First-principles data

Task: estimate the r²SCAN result for MgAgAs [F-43m] (no spin).
Answer: crystal density 5.70 g/cm^3, E_coh per atom 2.74 eV/atom and Fermi-level density of states 0.05 per eV per atom